formula  space group  method  volume [Å3/atom]
Fe₅GaGe₂  I4/mmm  DFT-r2SCAN  12.9
MgZrCr  P4/nmm  DFT-r2SCAN  19.7